Calculated properties

crystal, space group, system, theory, net spin moment of the cell [μB], largest spin moment on one atom [μB]
trigonal InMnGaF₆, No. 149, "neutral F self-interstitial, 27-atom simulation cell", DFT (r2SCAN), 14, 4.240